Simulation summary

When a freestanding sheet of PbSiCTe [R3m, no. 160] (1-layer-thick film) is calculated with rVV10, the formation energy from the elements is 0.67 eV per atom. When Sc substituting for Zr in HfZrMo4 [F-43m] (1 in 4) is calculated with optB88-vdW (remark: doubtful: it includes the strain energy of another functional's geometry), the substitution energy is 0.29 eV.